Computed values

KLaSiS4 in P21 / r²SCAN / depth of the hole polaron level: 1.62 eV / self-trapped hole (STH) binding energy: 0.41 eV
indium gallium oxide In3GaO6 in R-3 / r²SCAN / depth of the hole polaron level: 1.05 eV / self-trapped hole (STH) binding energy: 0.372 eV